DFT results

Compound & Space group & Case & Method & Remark & Formation energy [eV] \\
\hline
In1 Se3 Y1 & #156 & neutral $\mathrm{V_{In}}$ center, 35 atoms per supercell, pure elements as reference & rVV10 & doubtful & 3.41 \\
As1 S2 Sc3 & #71 & neutral $\mathrm{As_{i}}$ center, 30 atoms per supercell, pure elements as reference & DFT-LDA & doubtful: it includes the strain energy of another functional's geometry & 2.89 \\
Cd8Se5Te3 & P3m1 & neutral Se vacancy (site 5 of 5), 48-atom cell, from the pure elements & hybrid DFT (HSE06) & doubtful: it includes the strain energy of another functional's geometry & 3.21 \\
Ni3 Ru1 Si4 Ti4 & #6 & neutral $\mathrm{V_{Si}}$ center (site 4 of 4), 24 atoms per supercell, pure elements as reference & hybrid DFT (HSE06) & doubtful: it includes the strain energy of another functional's geometry & 3.81 \\
Al10 Cu1 Mo4 Ni1 & #47 & neutral $\mathrm{V_{Mo}}$ center (site 2 of 3), 32 atoms per supercell, pure elements as reference & DFT-LDA & doubtful: it includes the strain energy of another functional's geometry & 2.04 \\
Hf1 S8 Ti1 Zr2 & #8 & neutral $\mathrm{Hf_{Zr}}$ center (site 2 of 2), 24 atoms per supercell, pure elements as reference & HSE06+D3(BJ) & doubtful: it includes the strain energy of another functional's geometry & -0.09 \\
Pd9 Sb2 Zr1 & #123 & neutral $\mathrm{Zr_{Sb}}$ center, 24 atoms per supercell, pure elements as reference & DFT (PBEsol) & - & -1.75 \\
Mg5 N8 Ta3 & #166 & neutral $\mathrm{V_{Ta}}$ center, 32 atoms per supercell, pure elements as reference & BEEF-vdW & doubtful: it includes the strain energy of another functional's geometry & 7.94 \\
ordered Sn$_{0.125}$Ge$_{0.875}$ & #12 & neutral $\mathrm{V_{Ge}}$ center (site 2 of 5), 32-atom host supercell, Ge-rich regime & DFT (PBEsol) & - & 1.69 \\
TiSnSe2Te2 & P2/m & neutral Sn interstitial, 24-atom cell, from the pure elements & OFR2 & doubtful: it includes the strain energy of another functional's geometry & 0.03 \\
Ca1 Cu1 Mg1 & #57 & neutral $\mathrm{Ar_{i}}$ center, 24 atoms per supercell, pure elements as reference & DFT (r2SCAN) & - & 3.20 \\
Al4 In1 Sr2 Zn3 & #115 & neutral $\mathrm{V_{Al}}$ center (site 2 of 3), 30 atoms per supercell, pure elements as reference & hybrid DFT (HSE06) & doubtful: it includes the strain energy of another functional's geometry & 1.44 \\